DFT results

Crystal & Case & Theory & Remark & Minimum formation energy among the sites for charge +2 [eV] & Minimum formation energy among the sites for charge 0 [eV] \\
\hline
oxygen vacancy in low-density amorphous InGaZnO$_{4}$ (5.24 g/cm³) & mean over samples, Fermi level at the conduction band minimum, against ½O2 & r2SCAN & a learned potential made the glass; not checked against measurements & 2.18 & 2.62 \\